Formula; Symmetry; System; Functional; Remark; Result; expt.
wurtzite AlN; P63mc; C on N's site next to interstitial H, in its lowest form at each charge; DD-r2SCAN; "the pair may not be bound; not checked against measurements"; "transition level above valence band (0/-2) 5.03 eV; pressure coefficient of the transition level's height above the valence band (0/-2) 12 meV/GPa; pressure coefficient of the transition level's depth below the conduction band (0/-2) 31 meV/GPa"; -
W adatom on a freestanding 2H-WSe2 monolayer; -; -; dielectric-dependent range-separated hybrid r2SCAN; "the same atoms are lower as another defect; such values missed their lab check"; "transition level above valence band (+2/+1) -0.13 eV; transition level below conduction band (+2/+1) 2.71 eV; transition level relative to the vacuum level (+2/+1) -5.90 eV; transition level above valence band (+1/0) 0.82 eV; transition level below conduction band (+1/0) 1.76 eV; transition level relative to the vacuum level (+1/0) -4.95 eV"; -
zinc-blende indium(III) phosphide; F-43m, cubic; W_i; DD-RSH-CAM; "a lower state may be missing; spin-orbit coupling matters here, and is left out; less sure for a partly filled d or f shell; a charge may not be stable; this method missed its lab check"; "transition level above valence band (+4/+3) 0.16 eV; transition level below conduction band (+4/+3) 1.29 eV"; -
m-hafnium dioxide; -; F_O-Vac_O associate, on the O site with 3 Hf neighbours at a mean 2.08 Å and the O site with 3 Hf neighbours at a mean 2.08 Å, net spin 1 μB at charge +2 and 0 μB at charge +1, in a metastable form at charge +1; DD-r2SCAN; the pair isn't bound at some charges; "transition level above valence band (+2/+1) 4.44 eV; transition level below conduction band (+2/+1) 2.14 eV"; -
wurtzite zinc(II) oxide; P6_3mc, hexagonal; Mo_Zn, in its lowest form at each charge; hybrid DFT (HSE06); not checked against measurements; "transition level above valence band (+3/+2) 1.09 eV; pressure coefficient of the transition level's height above the valence band (+3/+2) -39 meV/GPa; pressure coefficient of the transition level's depth below the conduction band (+3/+2) 55 meV/GPa"; -
tetragonal zirconium oxide; -; Ir_Zr; DD-RSH-CAM; "spin-orbit coupling matters here, and is left out; less sure for a partly filled d or f shell"; "transition level above valence band (+6/+2) 1.90 eV; transition level below conduction band (+6/+2) 4.77 eV; transition level above valence band (+2/+1) 2.22 eV; transition level below conduction band (+2/+1) 4.45 eV; transition level above valence band (+1/0) 2.65 eV; transition level below conduction band (+1/0) 4.02 eV"; -
sphalerite zinc(II) selenide; -; W_i; r2SCAN with HSE06 band edges; "a lower state may be missing; spin-orbit coupling matters here, and is left out; less sure for a partly filled d or f shell; an unsure finite-size correction; the host's gap may be too narrow"; "transition level above valence band (+3/+2) 0.76 eV; transition level below conduction band (+3/+2) 1.66 eV"; -
wurtzite CdS; P63mc; Hf on Cd's site; DD-RSH-CAM + a hydrogenic model with r2SCAN's band mass; "spin-orbit coupling matters here, and is left out; not converged with the cell's size; less sure for a partly filled d or f shell"; "transition level above valence band (+2/+1) 2.69 eV; transition level below conduction band (+2/+1) 0.12 eV; transition level above valence band (+1/0) 2.78 eV; transition level below conduction band (+1/0) 0.03 eV"; -
GeAsSe; Pnna, orthorhombic; P_i; r2SCAN+rVV10 with HSE06 band edges; "a lower state may be missing; a charge may not be stable"; "transition level above valence band (+1/0) 0.69 eV; transition level below conduction band (+1/0) 1.58 eV"; -
same-plane sulfur divacancy in freestanding single-layer SnS with the puckered structure; -; -; r2SCAN+rVV10; "one charge is never the lowest in HSE06 (negative U); an unsure charge correction; such values missed their lab check"; "transition level above valence band (+2/+1) 0.54 eV; transition level below conduction band (+2/+1) 1.33 eV; transition level relative to the vacuum level (+2/+1) -4.42 eV"; -
β-carborundum; -; Mo_Si, in its lowest form at each charge; DFT (r2SCAN); not checked against measurements; "transition level above valence band (+2/+1) 0.37 eV; pressure coefficient of the transition level's height above the valence band (+2/+1) 5 meV/GPa; pressure coefficient of the transition level's depth below the conduction band (+2/+1) -8 meV/GPa"; -
α-Al2O3; R-3c; Br on O's site, net spin 1 μB at charge +2 and 0 μB at charge +1, in a metastable form at charge +2; HISS; "one charge is never the lowest (negative U); this method missed its lab check"; "transition level above valence band (+2/+1) 0.75 eV; transition level below conduction band (+2/+1) 8.69 eV"; -
O on Se's site in free-standing monolayer GeSe (puckered); -; -; hybrid DFT (HSE06); "an unsure charge correction; a charge is only barely stable; such values missed their lab check"; "transition level above valence band (0/-2) 1.82 eV; transition level below conduction band (0/-2) 0.08 eV; transition level relative to the vacuum level (0/-2) -3.29 eV"; -
zinc-blende InAs; F-43m; Mg on In's site; HSE06 + a hydrogenic model with r2SCAN's band mass; "spin-orbit coupling matters here, and is left out; this method missed its lab check"; "transition level above valence band (0/-1) 0.02 eV; transition level below conduction band (0/-1) 0.40 eV"; -
Mn_i (intralayer) in free-standing monolayer 2H-WS2; -; -; dielectric-dependent range-separated hybrid r2SCAN; "the same atoms are lower as another defect; such values missed their lab check"; "transition level above valence band (+1/0) 1.64 eV; transition level below conduction band (+1/0) 1.29 eV; transition level relative to the vacuum level (+1/0) -4.79 eV; transition level above valence band (0/-1) 1.93 eV; transition level below conduction band (0/-1) 1.00 eV; transition level relative to the vacuum level (0/-1) -4.50 eV"; -
tetragonal lead titanium oxide; -; Si_O, on the 1b site with 1 Ti neighbours at a mean 1.76 Å; r2SCAN with HSE06 band edges; "a charge may not be stable; an unsure finite-size correction; a lower state may be missing; the host's gap is unsure"; "transition level above valence band (+6/+2) 2.34 eV; transition level below conduction band (+6/+2) 0.71 eV"; -
diamond cubic elemental silicon; Fd-3m, cubic; As_i, net spin 0 μB at charge +1 and 1 μB at charge 0; DD-r2SCAN; -; "transition level above valence band (+1/0) 0.29 eV; transition level below conduction band (+1/0) 0.86 eV"; -
hexagonal cadmium(II) selenide; -; Ga_Cd; r2SCAN+rVV10 with HSE06 band edges + a hydrogenic model with r2SCAN's band mass; "spin-orbit coupling matters here, and is left out; this method missed its lab check"; "transition level above valence band (+1/0) 1.57 eV; transition level below conduction band (+1/0) 0.02 eV"; -
alpha-gallium(III) nitride; -; Si_N, net spin 1 μB at charge +2 and 2 μB at charge +1, in a metastable form at charge +2; DD-r2SCAN; "one charge is never the lowest (negative U); the same atoms are lower as another defect"; "transition level above valence band (+2/+1) 0.66 eV; transition level below conduction band (+2/+1) 3.03 eV"; GaN (P63mc): defect level below the conduction band = 30.4 meV (for Si, donor, from 1s-2p transition at zero field, magneto-optical absorption)
ZnInGaO4 (IGZO); R3m, rhombohedral; Na_Ga; hybrid DFT (HSE06); the host's gap may be too narrow; "transition level above valence band (0/-1) 0.47 eV; transition level below conduction band (0/-1) 2.59 eV; transition level above valence band (-1/-2) 1.41 eV; transition level below conduction band (-1/-2) 1.64 eV"; -
interstitial Fe inside the layer in free-standing monolayer 2H-MoTe2; -; -; r2SCAN+rVV10; such values missed their lab check; "transition level above valence band (+2/+1) -0.55 eV; transition level below conduction band (+2/+1) 1.73 eV; transition level relative to the vacuum level (+2/+1) -5.63 eV; transition level above valence band (+1/0) 0.38 eV; transition level below conduction band (+1/0) 0.80 eV; transition level relative to the vacuum level (+1/0) -4.70 eV"; -
ordered Hf0.5Zr0.5O2; Cmmm, orthorhombic; P_i; r2SCAN with HSE06 band edges; "a lower state may be missing; the host's gap may be too narrow"; "transition level above valence band (+3/-1) 3.77 eV; transition level below conduction band (+3/-1) 1.53 eV"; -
ordered Ga0.125Al0.875N; Cm, monoclinic; Y_Ga, an ordered alloy; DD-RSH-CAM; -; "transition level above valence band (+1/0) 0.72 eV; transition level below conduction band (+1/0) 5.27 eV"; -
ordered PbZr0.5Ti0.5O3; R3m, rhombohedral; P_O, on the 9b site with 1 Zr + 1 Ti + 1 Pb neighbours at a mean 2.19 Å; G₀W₀@r2SCAN + r2SCAN relaxation energies; "an unsure finite-size correction; the host's gap is unsure; not converged with the cell's size; not checked against measurements"; transition level above valence band (+5/+3) 2.28 eV; -
tellurium atom replacing sulfur in a free-standing 1T-ZrS2 monolayer; -; -; rev-vdW-DF2; "one charge is never the lowest in HSE06 (negative U); such values missed their lab check"; "transition level above valence band (+2/+1) -0.23 eV; transition level below conduction band (+2/+1) 1.37 eV; transition level relative to the vacuum level (+2/+1) -6.82 eV; transition level above valence band (+1/0) -0.03 eV; transition level below conduction band (+1/0) 1.17 eV; transition level relative to the vacuum level (+1/0) -6.63 eV"; -
an adatom of Bi on free-standing monolayer 2H-MoS2; -; -; dielectric-dependent range-separated hybrid r2SCAN; such values missed their lab check; "transition level above valence band (+1/0) 1.11 eV; transition level below conduction band (+1/0) 1.64 eV; transition level relative to the vacuum level (+1/0) -5.54 eV; transition level above valence band (0/-1) 2.93 eV; transition level below conduction band (0/-1) -0.18 eV; transition level relative to the vacuum level (0/-1) -3.73 eV"; -
zinc-blende aluminium antimonide; -; Sn_Sb; DD-RSH-CAM; "spin-orbit coupling matters here, and is left out; may be too deep; a lower state may be missing; this method missed its lab check"; "transition level above valence band (0/-1) 0.29 eV; transition level below conduction band (0/-1) 1.50 eV"; -
hexagonal La2O3; P-3m1; Ni on La's site; hybrid DFT (HSE06); "less sure for a partly filled d or f shell; r2SCAN misplaces the host's 4f levels; the host's gap may be too narrow; this method missed its lab check"; "transition level above valence band (+2/0) 1.29 eV; transition level below conduction band (+2/0) 3.98 eV; transition level above valence band (0/-1) 1.46 eV; transition level below conduction band (0/-1) 3.82 eV; transition level above valence band (-1/-2) 3.50 eV; transition level below conduction band (-1/-2) 1.78 eV"; -
O interstitial in amorphous In-Ga-O (In:Ga = 1:5); -; at a site where it rests at charge 0 as a peroxide ion, with O bonded to Ga at 1.85 Å, Ga at 2.34 Å, and O bonded to Ga at 1.96 Å, In at 2.18 Å; hybrid DFT (HSE06); "a learned potential made the glass; not checked against measurements, and a related check on crystals missed; one site in one model; includes a lasting rearrangement of the glass"; transition level above valence band (0/-2) 1.77 eV; -
an adatom of O on free-standing monolayer 1T-SnSe2; -; -; r2SCAN+rVV10; "the same atoms are lower as another defect; one charge is never the lowest in HSE06 (negative U); such values missed their lab check"; "transition level above valence band (+2/+1) -0.33 eV; transition level below conduction band (+2/+1) 1.43 eV; transition level relative to the vacuum level (+2/+1) -6.67 eV; transition level above valence band (+1/0) -0.17 eV; transition level below conduction band (+1/0) 1.27 eV; transition level relative to the vacuum level (+1/0) -6.50 eV"; -
Sb interstitial in a-Al2O3; -; mean over cells' lowest sites; r2SCAN+rVV10 on r2SCAN geometries; "not checked against measurements; a learned potential made the glass"; "transition level above valence band (+3/+1) 1.74 eV; transition level above valence band (+1/0) 2.78 eV; transition level above valence band (0/-1) 2.88 eV"; -
amorphous indium gallium oxide (1:1 In:Ga) with one O replaced by N; -; at an O site originally bonded to Ga at 1.88 Å, Ga at 1.93 Å, In at 2.17 Å; hybrid DFT (HSE06); "a learned potential made the glass; not checked against measurements, and a related check on crystals missed; one site in one model"; transition level above valence band (+1/-1) 2.23 eV; -